Simulation summary

According to r2SCAN+D3(BJ), monoclinic O3Sb2 (P21/c, monoclinic) (biaxial ε∥ = -3.6%, (010) plane) (remark: doubtful: it relaxed to a cell whose proportions differ from the given one's by over 8%) has a lowest optical phonon at the zone centre (negative if imaginary) of 14.67 cm⁻¹.
According to DFT (PBEsol), tetragonal AgNiPtTa (I-4m2, tetragonal) has a lowest optical phonon at the zone centre (negative if imaginary) of 112.7 cm⁻¹, a resistivity from phonons at 300 K (in the basal plane) of 43.45 μΩ cm, a resistivity from phonons at 300 K (along c) of 185.9 μΩ cm, an electron-phonon coupling constant λ of 0.621 and an electrons' mean free path at 300 K of 3.174 nm.
At the PET-MAD-S 1.6 (machine-learned potential) level, alpha-PdTi (biaxial ε∥ = +1.2%, (100) plane) shows a lowest optical phonon at the zone centre (negative if imaginary) of 77.70 cm⁻¹.
At the optB88-vdW level, hexagonal MgNiP (P-6m2, hexagonal) shows a lowest optical phonon at the zone centre (negative if imaginary) of 204.3 cm⁻¹.
At the r2SCAN meta-GGA level, orthorhombic CoZnZr (Cmcm, orthorhombic) (+0.8% [001] uniaxial strain) shows a lowest optical phonon at the zone centre (negative if imaginary) of 134.9 cm⁻¹.
According to PET-OMat-S (machine-learned potential), trigonal CdPb2S2Se (P-3m1, trigonal) has a lowest optical phonon at the zone centre (negative if imaginary) of 40.10 cm⁻¹.
According to HSEsol, rhombohedral Ca2InPd3 (R-3m, rhombohedral) has a lowest optical phonon at the zone centre (negative if imaginary) of 73.45 cm⁻¹.
According to HSE06+D3, monoclinic SSeSi (C2/m, monoclinic) (biaxial ε∥ = -3%, (001) plane) has a lowest optical phonon at the zone centre (negative if imaginary) of 51.38 cm⁻¹.